{"formula": "clean GaN(11-20)", "case": "reaction In (adatom) + Ga (top layer) → In (top layer) + Ga (adatom) (an adatom's exchange into the top layer), 1.14 nm² cell", "xc": "transition-state theory on RPBE//r²SCAN+rVV10", "remark": "not checked against measurements; its electronic state is in doubt", "log10(k/s⁻¹) at 700 °C": 2.3, "log10(k/s⁻¹) at 900 °C": 4.1, "log10(k/s⁻¹) at 1100 °C": 5.4}